Simulation summary

At the r²SCAN+rVV10 level, Cl6 K2 Pu1 [C2/m] (remark: the magnetic order is undecided) shows a net magnetic moment of 0.44 μB/atom.

At the r²SCAN+rVV10 level, α-BeBr2 shows a net magnetic moment of 0.00 μB/atom.

According to r²SCAN, Cs1 In1 Mo2 O8 [P-3m1] has a net magnetic moment of 0.00 μB/atom.

According to r²SCAN, Ba5 Mg44 P10 [Cmmm] has a net magnetic moment of 0.00 μB/atom.

At the r²SCAN level, LiZrTe2 [P-3m1] shows a net magnetic moment of 0.00 μB/atom.

According to r²SCAN+rVV10, K3Tl3As2 [R32] has a net magnetic moment of 0.00 μB/atom.

According to r²SCAN, δ-WC has a net magnetic moment of 0.00 μB/atom.

At the r²SCAN level, H1 Pd3 Sr1 [Pm-3m] shows a net magnetic moment of 0.00 μB/atom.

According to r²SCAN, La3CuSnS7 [P63] has a net magnetic moment of 0.00 μB/atom.

According to r²SCAN, Ag1 As1 P1 Y1 Zn1 [P3m1] has a net magnetic moment of 0.00 μB/atom.

At the r²SCAN level, Ti2Cd [I4/mmm] shows a net magnetic moment of 0.00 μB/atom.

According to optB86b-vdW, MgCdBr4 [R-3m] has a net magnetic moment of 0.00 μB/atom.

At the r²SCAN level, Au1 Ga1 Zr1 [P-6m2] shows a net magnetic moment of 0.00 μB/atom.

According to r²SCAN+rVV10, P4O7S [Pmc21] has a net magnetic moment of 0.00 μB/atom.

At the PBEsol level, Br3 Li5 O1 [Immm] shows a net magnetic moment of 0.00 μB/atom.

At the HSE06 level, Cu1 Sb1 Te2 [R3m] shows a net magnetic moment of 0.00 μB/atom.

At the r²SCAN level, FeB-type YCu [Pnma] shows a net magnetic moment of 0.00 μB/atom.

At the r²SCAN level, ordered RhGa0.5Al0.5 [P4/mmm] shows a net magnetic moment of 0.00 μB/atom.

According to PBEsol, B12 Hf1 [Fm-3m] has a net magnetic moment of 0.00 μB/atom.

At the r²SCAN+rVV10 level, Br3 Pb1 Rb1 [P4/mbm] shows a net magnetic moment of 0.00 μB/atom.

According to r²SCAN, Ba3 Ge4 Te1 [I4/mcm] has a net magnetic moment of 0.00 μB/atom.

At the r²SCAN+rVV10 level, Cl6 Hf1 K2 [I4/m] shows a net magnetic moment of 0.00 μB/atom.

According to r²SCAN+rVV10, Ca2 H6 Sr1 [P-3m1] has a net magnetic moment of 0.00 μB/atom.

According to r²SCAN, Ga1 Pd2 Sr1 [P63/mmc] has a net magnetic moment of 0.00 μB/atom.